Computed values

vdW-DF3-opt1 run on Br6GeSn2 [No. 162] finished: mean atomic volume = 32 Å^3/atom
DFT (r2SCAN) run on CaRh2Y(110) surface [No. 123], film 7.1 angstroms in thickness finished: work function = 3.6 eV
hybrid DFT (HSE06) run on CuIrZn6 [No. 25] finished: density of states N(E) averaged over approximately EF ± 0.4 eV = 0.242 states/eV per atom
r2SCAN-L run on As3B5InP3 [No. 8], silicon-for-arsenic substitution (next to 3 B and 1 In), 1 of 9 replaced finished: density of states N(E) averaged over approximately EF ± 0.4 eV = 0.040 states/eV per atom
DFT-PBEsol run on IrO5Y [No. 15] finished: density of states N(E) averaged over approximately EF ± 0.4 eV = 0.635 states/eV per atom
hybrid DFT (HSE06) run on Ge11PbRh16Si4 [No. 8] finished: density of states N(E) averaged over approximately EF ± 0.4 eV = 0.328 states/eV per atom
hybrid DFT (HSE06) run on orthorhombic perovskite InLaO3, rhenium-for-indium substitution, with 12.5% rhenium finished: lattice parameter a = 5.965 Å, unit-cell parameter b = 8.171 Å, unit-cell edge length c = 5.681 Å, average of the 6 shortest interatomic distances from the doping site = 2.102 Å, ΔV/V (per-atom volumes) = -1.070 %
DFT (r2SCAN) run on CrRbSe2 [No. 166] finished: formation energy = -1.1 eV per atom
HSE12 run on CuGeO3, 2D sheet finished: electron affinity (EA) = 4.1 eV
BLYP run on BRh6Sc2 [No. 225], neutral boron self-interstitial, 36-atom supercell, elemental reference states (remark: doubtful: it includes the strain energy of another functional's geometry) finished: defect formation enthalpy ΔHf = 1.0 eV
hybrid DFT (HSE06) run on CNbV(010) surface [No. 12], film 4.5 angstroms in thickness finished: computed bandgap = 0.0 eV
TASK run on ordered Hf2In0.5Ga0.5 [No. 124] finished: density of states N(E) averaged over approximately EF ± 0.4 eV = 0.808 states/eV per atom
r2SCAN+rVV10+SOC run on PtSe2 [No. 166], bismuth-for-platinum substitution, 1 of 8 replaced (remark: doubtful: it includes the strain energy of another functional's geometry) finished: ΔE_sub = 1.5 eV
MACE-MPA-0 (machine-learned potential) run on Ca2O4Zr [No. 55] finished: Voigt–Reuss–Hill shear modulus = 63.00 GPa, Young's modulus (Voigt–Reuss–Hill average) = 161.0 GPa, νH = 0.278, longitudinal sound speed in the polycrystalline material = 7.095 km s⁻¹, polycrystalline transverse sound velocity = 3.935 km s⁻¹, Debye temperature ΘD from the average sound velocity = 545.0 K
DFT (r2SCAN) run on BiOSe [No. 139], arsenic-for-selenium substitution, 1 of 10 replaced finished: net spin magnetisation per cell = 1 μ_B, maximum spin magnetic moment on a single atom = 0.185 μ_B
hybrid DFT (HSE06) run on Pd2Se3Sn [No. 147], neutral neon interstitial, 36-atom supercell, elemental reference states (remark: doubtful: it includes the strain energy of another functional's geometry) finished: defect formation enthalpy ΔHf = 1.7 eV
hybrid DFT (HSE06) run on Mg6Rh2Pd [P-3m1] finished: computed bandgap = 0.0 eV
AM05 run on Al2RhRu [No. 225], neutral ruthenium vacancy defect, 32-atom supercell, elemental reference states (remark: doubtful: it includes the strain energy of another functional's geometry) finished: defect formation enthalpy ΔHf = 1.6 eV
hybrid DFT (HSE06) run on AsFeO4(100) surface [No. 31], film 5.8 angstroms in thickness (remark: not the ground state) finished: electron affinity (EA) = 5.7 eV
hybrid DFT (HSE06) run on AuBi2Sr, thin (100)-oriented layer, ~7 Å thick, indexed on the ordered crystal's axes, outermost Sr replaced by Ca finished: computed bandgap = 0.0 eV
hybrid DFT (HSE06) run on F6NiPd(11-20) surface [No. 148], film 4.9 angstroms in thickness finished: maximum spin magnetic moment on a single atom = 1.763 μ_B
GW (G₀W₀@r2SCAN) run on As2Se3 [No. 164], 2D sheet, 2L finished: computed bandgap = 1.1 eV [experimental value: bulk As2Se3 (amorphous): optical gap 1.75 eV (approximate)]
DFT-PBEsol run on As2Pt2Sr(010) surface [No. 14], film 6.7 angstroms in thickness finished: density of states N(E) averaged over approximately EF ± 0.4 eV = 0.574 states/eV per atom
DFT (r2SCAN) run on InIr2O6(11-20) surface [No. 162], film 5.1 angstroms in thickness (remark: doubtful) finished: maximum spin magnetic moment on a single atom = 0.648 μ_B
HISS run on AlNb3Ru4(110) surface [No. 123], film 8.7 angstroms in thickness finished: computed bandgap = 0.0 eV
DFT-PBEsol run on Mg2NiAl3 [P63/mmc], neutral Mg vacancy, 36-atom cell, from the pure elements finished: defect formation enthalpy ΔHf = 1.4 eV
hybrid DFT (HSE06) run on Pd7SiAl8 [I4/mmm], close pair (remark: doubtful: it includes the strain energy of another functional's geometry) finished: pair binding energy (negative = bound) = 0.503 eV
PBEsol+SOC run on rutile VO2 [P42/mnm] finished: density of states N(E) averaged over approximately EF ± 0.2 eV = 0.513 states/eV per atom, maximum spin magnetic moment on a single atom = 1.028 μ_B, magnitude of the largest atomic orbital magnetic moment = 0.023 μ_B
DFT-PBEsol run on Ir5MnV4 [No. 123] finished: density of states N(E) averaged over approximately EF ± 0.4 eV = 1.065 states/eV per atom, degree of spin polarisation around EF = 3.41 %
DFT-PBEsol run on Ir10NiPd [No. 139] finished: mean atomic volume = 14 Å^3/atom
hybrid DFT (HSE06) run on AuPtTi, thin (001)-oriented layer, ~8 Å thick, indexed on the ordered crystal's axes, outermost Au replaced by Cu finished: density of states N(E) averaged over approximately EF ± 0.2 eV = 0.756 states/eV per atom
DFT-PBEsol run on CuNi4Sn [No. 12] finished: density of states N(E) averaged over approximately EF ± 0.2 eV = 0.823 states/eV per atom